Computed values

compound  symmetry  case  functional  remark  result
Fe on Ga's site with added H near the interface of Si3N4 on the polar faces of GaN  -  3.2 Å into the GaN from its (0001) gallium-face interface with Si$_3$N$_4$ (interface 1)  HISS  one site in one model; not checked against measurements  H binding energy E$_b$ (free-atom reference, E$_F$ at the GaN VBM, positive = bound) 4.08 eV
4H-SiC(0001) slab with one OH adsorbed on every first-layer Si atom  -  band of the Si-O stretch of OH bonded to Mo and Si (2 modes per cell) at the reacting site after the step O-H* + MoO2Cl2 → O-MoO2Cl* + HCl, slab model with a cell area of 1.0 nm²  r2SCAN+rVV10  an idealized termination; the product may have lower forms  intensity-weighted mean harmonic frequency 794 1/cm
β-Si$_3$N$_4$(0001) (NH$_2$: 6.0 nm⁻², NH: 6.0 nm⁻²)  -  band of the C-C stretch of CH bonded to two C (mixed with the bend of CH bonded to two C; the 2nd highest in wavenumber of 3 such; one mode per cell) at the reacting site after the step N-H* + SiPh(OMe)3 → N-SiPh(OMe)2* + MeOH, slab model with a cell area of 1.5 nm²  rev-vdW-DF2  the product may have lower forms  average length of the stretching bonds 1.404 Å
gaseous Al(OEt)3  -  name: triethoxoaluminium  binary-encounter-Bethe (BEB) theory on Hartree-Fock orbitals with an ωB97M-V threshold  this method missed its lab check  maximum of the total ionization cross section σ$_{ion}$(E) for electron collisions 22.7 Å²
N$_2$ on bare C-type (bixbyite) In$_2$O$_3$(111)  -  intact molecule, surface coverage 0.56 nm^-2  rev-vdW-DF2//r2SCAN+rVV10  -  adsorption energy E$_{ads}$ (negative = exothermic) -0.17 eV
the reaction SiH4* → SiH3* + H* on Ir(211) precovered with 1.6 hfac per nm²  -  1.82 nm² cell, hfac: hexafluoroacetylacetonate  harmonic transition-state theory on optB88-vdW//rev-vdW-DF2  the same calculation in rev-vdW-DF2 missed its lab check on clean surfaces' barriers; the saddle is mainly another motion than the bond's breaking; may be too fast, as any rise to the separated fragments isn't counted; a reactant or product has no intact minimum  log₁₀ of the reaction probability per gas-surface collision at 300 °C, without blocking by the layer -2.5
Hf(CH$_3$O)(CH$_3$)* → Hf(CH$_3$O)* + CH$_3$* on Hf/N-terminated HfN(100)  -  -  rev-vdW-DF2  this method puts whole depositions too far uphill  reaction energy with each species adsorbed separately 1.03 eV
diamond cubic Si  Fd-3m  Bi on Si's site next to interstitial N, charge +1, spin 1/2, about Cs symmetry, nucleus: Si with 1 N at 1.76 Å and 3 Si at 2.33 to 2.41 Å, 3.08 Å from the atom with the most spin  r2SCAN on HSE06 geometries  sensitive to the k-mesh  integrated spin magnetization in the atom's Voronoi volume 0.026 electrons
monoclinic hafnium oxide  P2$_1$/c  nearest-neighbor Cu$_{i}$–Ca$_{Hf}$ pair, charge -1, atom: Cu with 4 O at 1.88 to 2.37 Å, 3 Hf at 2.63 to 2.84 Å and 1 Ca at 2.68 Å, part of the defect  HSE06 ΔSCF on r2SCAN geometries  such values missed their lab check, which had only other elements  Cu 2p BE shift referenced to the copper-on-hafnium defect with charge -3 2.75 eV
(101) surface of α-cristobalite SiO$_2$ with 4.9 Q³ silanols per nm²  -  reaction O-SiMe2Cl* + H2O → O-SiMe2(OH)* + HCl (co-reactant's ligand exchange; following O-H* + SiMe2Cl2 → O-SiMe2Cl* + HCl; the grafted Si is bonded to one O of the surface), computational cell spanning 1.63 nm^2  transition-state theory on rev-vdW-DF2//r2SCAN+rVV10  r2SCAN+rVV10 missed its lab check on barriers; a higher saddle may lie on the way  log10 of the gas-surface reaction rate per available site (s⁻¹) at a reactant partial pressure of 1 Torr and 100 °C -4.7; log10 of the gas-surface reaction rate per available site (s⁻¹) at a reactant partial pressure of 1 Torr and 200 °C -3.6; log10 of the gas-surface reaction rate per available site (s⁻¹) at a reactant partial pressure of 1 Torr and 300 °C -2.9; log10 of the gas-surface reaction rate per available site (s⁻¹) at a reactant partial pressure of 1 Torr and 400 °C -2.3; log_10 k(100 °C) for barrier crossing by the adsorbed reactant (k in s⁻¹) -2.9; log_10 k(200 °C) for barrier crossing by the adsorbed reactant (k in s⁻¹) 0.0
polar orthorhombic (Pca21) HfO2 with Y on 6.25% of the cation sites and P on 6.25% of the cation sites  -  stress-free, one quasi-random Hf28Y2P2O64 cell  GGA-PBEsol  not checked against measurements  lattice parameter a 5.266 Å; unit-cell edge b 5.060 Å; lattice parameter c 5.088 Å
surface decomposition of CH$_3$CH(CH$_3$)N* to CH$_3$C(CH$_3$)N* + H* on the Al termination of NiAl(100)  -  -  optB88-vdW//rev-vdW-DF2  not checked against measurements  reaction energy with each species adsorbed separately -0.42 eV
bare θ-TaN(0001), ending in Ta  -  surface Ta atom (bonded to H and 3 N; level with the adsorbate-free surface's top heavy atom; one of 3 alike) beside reacted iPrOH (split into C3H7O (on Ta) and H (on Ta)), surface coverage 1.12 nm⁻²  r2SCAN+rVV10  the surface is metastable, as it has a lower form; other products may be lower  tantalum–hydrogen bond length 1.99 Å; shortest Ta–N bond 2.22 Å; largest bonded Ta–N distance 2.25 Å
amorphous In-Ga-Zn oxide (In:Ga:Zn = 1:1:2)  -  Zn atom (bonded to 4 O; 3.89 Å from the defect) at an O vacancy holding two H (charge 0; as two H on metals; the missing O was bonded to 1 In, 1 Ga and 2 Zn; nearest metals In at 2.1 Å, Zn at 2.1 Å, Zn at 2.1 Å, Ga at 2.5 Å and Zn at 3.4 Å)  r2SCAN meta-GGA  not checked against measurements; a learned potential made the glass; with the core hole its sign may differ  initial-state Zn 1s core-level binding energy shift relative to the Zn average in the defect-free film 0.00 eV; initial-state ΔBE(Zn 1s) vs. the same atom without the defect 0.08 eV
amorphous In-Ga oxide (In:Ga = 1:1)  -  O atom (bonded to 2 In and 2 Ga at 1.86 to 2.60 Å), defect-free, quenched sample 5  HSE06 on r2SCAN geometries  such values missed their lab check; a learned potential made the glass  electric quadrupole coupling constant C_Q of the O-17 nucleus -3.71 MHz
bare rutile SnO$_2$(110)  -  ordered monolayer of the phosphonic acid C10H6F17O3P (R-PO(OH)2 → RPO3H* + H*, R = 1H,1H,2H,2H-perfluorodecyl, H* on a surface anion), grafting density 1.86 molecules/nm², 2 per simulation cell  rev-vdW-DF2  this kind of calculation missed its lab check; sensitive to the slab's thickness; such tilts were far too large; protons moved, so the layer isn't quite the equation's product  tail tilt ⟨θ⟩ from the surface normal 63.5 °
surface reaction SiH$_3$CH$_3$(ad) → SiH$_2$CH$_3$(ad) + H(ad) on the Si termination of C54-TiSi$_2$(111) in the presence of 17.6 preadsorbed Ti atoms per nm²  -  periodic surface cell of 1.36 square nanometres  optB88-vdW//rev-vdW-DF2  not checked against measurements; the program warned about an electronic state; an adsorbed state may be short-lived; it may split as it lands  reaction energy with each species adsorbed separately -0.79 eV
amorphous In-Ga-Zn-O (In:Ga:Zn = 5:1:3)  -  O atom (bonded to 3 In and 1 Zn; to 4 In and 1 Zn without the defect; 3.55 Å from the defect) at interstitial H (charge +1; as a hydroxyl; nearest metals In at 2.6 Å, In at 2.6 Å, In at 2.7 Å, In at 2.7 Å and In at 2.8 Å)  r2SCAN meta-GGA  not checked against measurements; a learned potential made the glass; without the cell's charged background, about 0.2 eV higher per unit of positive charge; with the core hole its sign may differ  initial-state O 1s core-level binding energy shift relative to the O average in the defect-free film -0.17 eV; initial-state ΔBE(O 1s) vs. the same atom without the defect 0.03 eV
B/La co-substituted wurtzite AlN with cation-site fractions of 8.33% B and 8.33% La  -  unstressed, one Al$_{40}$B$_4$La$_4$N$_{48}$ SQS, uniform polarity inversion across the flat-layer hexagonal state  GGA-PBEsol  not checked against measurements  ferroelectric switching barrier 259.3 meV per formula unit; energy of the polarization-reversed state with respect to the starting state, for a fixed dopant arrangement -5.1 meV per formula unit; ferroelectric polarization P$_s$ along c, half of the total reversal 2P_s 127.8 μC cm⁻²
reaction Ru(C2H5)Cp(CO)2* → Ru(C2H5)(CO)2* + (Cp)* on Ru(0001) precovered with 1.9 (Cp) per nm²  -  periodic surface cell of 1.59 square nanometres  rev-vdW-DF2  this method missed its lab check on clean surfaces' barriers; DFT didn't follow the whole path  activation energy from the adsorbed reactant 0.89 eV; transition-state level on the energy profile, with the gas-phase reactant as zero -1.91 eV
a-SiOₓ with x = 1.75 and one extra Co atom  -  charge state q = 0, arithmetic mean over cells  r2SCAN+rVV10 on r2SCAN geometries  not checked against measurements; the glass is a bond-switching model  barrier to diffuse 10 Å from its lowest-energy site 1.59 eV
reaction Cu(Me-amd)* → Cu* + Me-amd* on Al-terminated θ-CuAl2(001) precovered with 2.2 Me-amd per nm²  -  1.83 nm² cell, Me-amd: N,N'-dimethylacetamidinate  harmonic transition-state theory on r2SCAN+rVV10//rev-vdW-DF2  the same calculation in rev-vdW-DF2 missed its lab check on clean surfaces' barriers; the surface itself rearranges; it may split as it lands; the layer has a lower arrangement that the search missed; the saddle has no imaginary mode on a rigid slab; may be too fast, as any rise to the separated fragments isn't counted  log10 k$_{fwd}$ (s⁻¹) at 200 °C 11.3; log10 k$_{fwd}$ (s⁻¹) at 300 °C 11.5; log10 k$_{fwd}$ (s⁻¹) at 400 °C 11.6
gas-phase reaction Ru(C2H5)Cp(CO)2 + Si(NH2)4 → Ru(C2H5)(NH2)(CO)2 + Si(NH2)3(cyclo[CHCHCHCHCH])  -  second reactant: a molecular model of an amino group; surface modeled: silicon nitride  r2SCAN-D4//ωB97X-D3(BJ)  not checked against measurements  enthalpy of reaction at 298 K 233.0 kJ/mol
baddeleyite (zirconia)  -  nearest-neighbor H$_{i}$–Ca$_{Zr}$ pair, charge state 0, total spin 1/2, approximate point group C1  r2SCAN on HSE06 geometries  this charge is never the stable one  total net spin on calcium atoms 0.01 electrons; total net spin on hydrogen atoms 0.00 electrons; total net spin on oxygen atoms 1.03 electrons; total net spin on zirconium atoms -0.04 electrons
palladium silicide  P$\bar{6}$2m  point defect Zn$_{Pd}$, lowest-energy inequivalent site  PBEsol on r2SCAN geometries  not checked against measurements  heat of solution of zinc (references: bulk Zn and bulk Pd) 0.80 eV
ditungsten nitride  I4$_1$/amd  freestanding 0.93-nm-diameter nanowire oriented along the [100] direction, 24-atom W$_{16}$N$_8$ repeat unit, axial transport at 300 K  RPBE on rescaled r2SCAN geometries  not checked against measurements  ballistic conductance G$_b$ 4.34 G₀; area-specific ballistic conductance G$_{bal}$/A 0.490 ×10¹⁵ S/m²; ballistic G/A as a fraction of the bulk value 0.555; σ/σ$_{bulk}$ (same constant τ) 0.416
gaseous Ge(O)Me  -  name: methyloxogermanium  binary-encounter-Bethe (BEB) theory on G0W0 levels//ωB97X-D3(BJ)  not checked against measurements  electron collisional ionisation rate coefficient in a Maxwellian plasma with kT_e = 2 eV 2.5e-16 m³/s; electron collisional ionisation rate coefficient in a Maxwellian plasma with kT_e = 3 eV 1.9e-15 m³/s; electron collisional ionisation rate coefficient in a Maxwellian plasma with kT_e = 5 eV 1.2e-14 m³/s; electron collisional ionisation rate coefficient in a Maxwellian plasma with kT_e = 10 eV 6e-14 m³/s
atomic hydrogen on the (211) surface of rhodium precovered with 1.7 ethylcyclopentadienyl groups per square nanometer  -  periodic surface cell of 1.78 square nanometres  rev-vdW-DF2  this method missed its lab check on clean surfaces  energy of formation from H$_2$(g) -0.50 eV
amorphous MgSiO3  -  one He atom, at one cell's bottleneck, in a ring of 3 Mg, 1 Si and 4 O atoms, centred 2.02 Å from the nearest atom of the undisturbed glass, closest contact He to O 2.15 Å  rev-vdW-DF2 on r2SCAN+rVV10 geometries  not checked against measurements; a learned potential made the glass  activation energy for permeation, from the gas phase to the top of the easiest path through the glass 0.86 eV; migration energy E$_m$ (deepest site to the peak of the lowest-barrier path across the glass) 0.82 eV
pristine Cu(111)  -  C atom (bonded to 2 C, and to 3 Cu of the surface; one of 2 alike) of intact adsorbed 3-hexyne, surface coverage 0.67 nm⁻²  RPBE ΔSCF on r2SCAN+rVV10 geometries  not checked against measurements  core-level C 1s binding-energy shift (relative to C bonded to 2 C in gaseous hexyne, after adding the adsorbate-free surface's work function) -1.36 eV
wurtzite AlN  P63mc  P on Al's site, net spin 1 μB at charge -1 and 0 μB at charge -2  HSE06 hybrid DFT  one charge is never the lowest (negative U); such energies were too low in their lab check  vertical emission energy for recombination of a conduction band electron with the defect in charge state -1 0.12 eV; vertical optical ionization energy, electron to the conduction band, initial charge state -2 1.98 eV; vertical emission energy for recombination of a valence band hole with the defect in charge state -2 3.61 eV; vertical absorption energy for exciting a valence band electron to the defect at charge -1 5.48 eV
barium stannate  Pm$\bar{3}$m  decohesion between adjacent (100) planes, cubic perovskite, cut between planes 2.07 Å apart, Ba–O-terminated on one side and Sn–O-terminated on the other  r2SCAN meta-GGA  on a k-mesh that may miss the band edges  theoretical energy gap E$_g$ with the separation across the cleavage plane rigidly increased by 0.15 Å 1.37 eV; theoretical energy gap E$_g$ with the separation across the cleavage plane rigidly increased by 0.3 Å 1.20 eV; theoretical energy gap E$_g$ with the separation across the cleavage plane rigidly increased by 0.41 Å 1.07 eV; theoretical energy gap E$_g$ with the separation across the cleavage plane rigidly increased by 0.45 Å 1.01 eV; theoretical energy gap E$_g$ with the separation across the cleavage plane rigidly increased by 0.6 Å 0.80 eV; theoretical energy gap E$_g$ with the separation across the cleavage plane rigidly increased by 0.8 Å 0.52 eV